4H-SiC (P63mc), start: r²SCAN; GW (G₀W₀@r2SCAN); calculated energy band gap: 3.48 eV; vs experiment: band gap = 3.23 eV (4H, approximate)
Au₈Ag₇SrF₃₂ (I422); PBE0; calculated energy band gap: 0.00 eV